Computed values

1. Au3TaTe4 in P-43m, temperature: 300, bands: hse06, carriers: electrons, doping: 19: AMSET without the carriers' screening of phonons (r²SCAN's bands fitted to HSE06's, with spin-orbit coupling) n-type Seebeck coefficient S (10¹⁹ cm⁻³, 300 K, AMSET) -548 μV K⁻¹, maximum n-type power factor at 300 K (AMSET) 27.6 μW/(cm K²), ZT at optimal n-type doping (T = 300 K, assumed κL) 0.64
2. spinel dimagnesium silicate, temperature: 300, bands: hse06, carriers: electrons, doping: 19: AMSET (r²SCAN's bands fitted to HSE06's, with spin-orbit coupling) n-type Seebeck coefficient S (10¹⁹ cm⁻³, 300 K, AMSET) -160 μV K⁻¹, maximum n-type power factor at 300 K (AMSET) 3.9 μW/(cm K²), ZT at optimal n-type doping (T = 300 K, assumed κL) 0.11
3. HgZn4Te5 in Imm2, temperature: 300, bands: hse06, carriers: electrons, doping: 19: AMSET (r²SCAN's bands fitted to HSE06's, with spin-orbit coupling) n-type Seebeck coefficient S (10¹⁹ cm⁻³, 300 K, AMSET) -80 μV K⁻¹
4. ScRhTe in F-43m, no. 216, temperature: 300, carriers: electrons, doping: 19: AMSET in r²SCAN with spin-orbit coupling n-type Seebeck coefficient S (10¹⁹ cm⁻³, 300 K, AMSET) -414 μV K⁻¹
5. chalcopyrite-type zinc silicon diphosphide, temperature: 300, carriers: electrons, doping: 19: AMSET in r²SCAN with spin-orbit coupling n-type Seebeck coefficient S (10¹⁹ cm⁻³, 300 K, AMSET) -273 μV K⁻¹
6. MgGa2Te4 in P-42m, temperature: 300, carriers: electrons, doping: 19: AMSET in r²SCAN with spin-orbit coupling n-type Seebeck coefficient S (10¹⁹ cm⁻³, 300 K, AMSET) -169 μV K⁻¹
7. Bi3Se2S2Cl in C2/m: AMSET (r²SCAN's bands fitted to HSE06's, with spin-orbit coupling) n-type Seebeck coefficient S (10¹⁹ cm⁻³, 300 K, AMSET) -164 μV K⁻¹, electron POP scattering rate at 300 K (undoped crystal) 94.4 per ps, fraction of electron scattering due to polar phonons in the pure crystal at 300 K 96 %